{"formula": "thermal-mode ALD Mo on Mo(111) (precursor: Mo(C₆H₆)₂, co-reactant: O₂)", "case": "doses: 10 Pa for 2 s then 100 Pa for 10 s, with 5 s purges", "xc": "a mean-field microkinetic model on r²SCAN+rVV10//rev-vdW-DF2 (worse than guessing on published processes)", "remark": "this model missed its lab check; the growth of metal is probably false, as such processes give oxides; the model has no sink for the precursor's carbon, so any that stays limits growth; saturation is unsure, as dense layers rebuild the surface; no growth of Mo, with solid MoO2 favoured; that may be false, as this functional puts deposition too far uphill; the lack of growth may be false, as a ligand can't leave in the model", "net growth per cycle (GPC) of Mo at 100 °C [atoms/nm²]": 0.00, "net growth per cycle (GPC) of Mo at 200 °C [atoms/nm²]": 0.00}
{"formula": "AB-type thermal ALD of MoSi₂ on silicon-terminated hexagonal MoSi₂(101̄1) (A = Mo(PF₃)₆, B = SiH₃CH₃)", "case": "doses: 10 Pa for 2 s then 100 Pa for 10 s, with 5 s purges", "xc": "a mean-field microkinetic model on r²SCAN+rVV10//rev-vdW-DF2 (worse than guessing on published processes)", "remark": "this model missed its lab check; saturation is unsure, as dense layers rebuild the surface; no growth of MoSi2; that may be false, as this functional puts deposition too far uphill", "net growth per cycle (GPC) of Mo at 100 °C [atoms/nm²]": 0.00, "net growth per cycle (GPC) of Si at 100 °C [atoms/nm²]": 0.00}
{"formula": "Mo₅Si₃-on-Mo₅Si₃(110) thermal ALD (Si-terminated starting surface, MoI₄ pulse then SiH₂Cl₂ pulse)", "case": "doses: 10 Pa for 2 s then 100 Pa for 10 s, with 5 s purges", "xc": "a mean-field microkinetic model on optB88-vdW//rev-vdW-DF2 (worse than guessing on published processes)", "remark": "this model missed its lab check; growth from the precursor alone may be false; some by-products' volatility is assumed; self-limited growth, off the film's composition", "net growth per cycle (GPC) of Mo at 400 °C [atoms/nm²]": 1.3, "net growth per cycle (GPC) of Si at 400 °C [atoms/nm²]": 2.7}